Computed values

Compound	Symmetry	Functional	Result
Ag2BiI3Te	#38	r2SCAN+D4	theoretical direct gap E_g^dir 1.72 eV
O6Pa2Sr	#15	hybrid DFT (HSE06)	theoretical direct gap E_g^dir 4.71 eV; theoretical density 8.86 g/cm³
Zn(OH)2·H2O	#7	hybrid DFT (HSE06)	theoretical direct gap E_g^dir 4.84 eV
Ba2HfS4	#139	hybrid DFT (HSE06)	theoretical direct gap E_g^dir 1.83 eV